Simulation summary

tetragonal CaCl4Zn (#88) by r2SCAN+D3(BJ)-ATM → theoretical energy gap 5.22 eV
rhombohedral ordered In0.5Ga0.5S (#160), (0001) plane strained biaxially by -3%, remaining dimensions unchanged by HSE06+D3(BJ) → theoretical energy gap 2.40 eV
rhombohedral ordered Sc0.5Ga0.5N (#166), uniaxially strained by +2.4% along [11-20], zero transverse strain by evGW0@r2SCAN → theoretical energy gap 2.72 eV
tetragonal Au2PtZn (#99), in the NiAu2Zn lattice by r2SCAN meta-GGA → theoretical energy gap 0.00 eV
hexagonal GaHPRb (#186) by HSE06 hybrid DFT → theoretical energy gap 2.65 eV
orthorhombic ordered Ga0.75Al0.25P (#25), in the Ga3AlAs4 lattice by BEEF-vdW → theoretical energy gap 0.86 eV
chalcopyrite-ordered In0.5Ga0.5As by r2SCAN meta-GGA → theoretical energy gap 0.45 eV; vs measured: In0.5Ga0.5As (alloy, F-43m): band gap = 0.72 eV (polycrystal, 300 K, direct, n = 5e16 to 2.5e18 cm-3, photoconductivity)
tetragonal Au4HfZn3 (#123) by r2SCAN+SOC → theoretical energy gap 0.00 eV
Ca4Bi2O (I4/mmm), +2.25% shear strain between [001] and [110] by DFT (PBEsol) → theoretical energy gap 0.68 eV
monoclinic AsB2P (#8) by r2SCAN meta-GGA → theoretical energy gap 1.24 eV
tetragonal caesium tin iodide (CsSnI3) (#140) by PBEsol0 → theoretical energy gap 1.25 eV
tetragonal Ga2S2Te (#109), -3% [100] uniaxial strain by HSE03 → theoretical energy gap 2.73 eV
rhombohedral zinc fluorotitanate (ZnTiF6) (#148) by DD-r2SCANH+SOC → theoretical energy gap 9.47 eV
monoclinic Co2NiP6Si3 (#5), at 8 GPa by HSE06 hybrid DFT → theoretical energy gap 0.00 eV
tetragonal H4PtRb2 (#139) by HSE06 hybrid DFT → theoretical energy gap 3.63 eV
tetragonal BIn3N2P2 (#115) by HSE06 hybrid DFT → theoretical energy gap 0.00 eV